First-principles data

hexagonal SbB₇P₈ (P6̄m2) by GFN1-xTB (tight binding) => N(E) within ~0.4 eV of E_F 0.231 states/eV per atom
tetragonal Co₇PtPd₆ (P4/mmm), at 16 GPa by WC => N(E) within ~0.4 eV of E_F 1.147 states/eV per atom, spin polarisation in the vicinity of the Fermi level -65.07 %, maximum site-projected spin moment 1.821 μB